Computed values

Crystal	Space group	Functional	Volume [Å³/atom]
TaW	Pmm2	GGA-PBEsol	17
CaNiAgSi2	I-4m2	PET-OMat-S (machine-learned potential)	17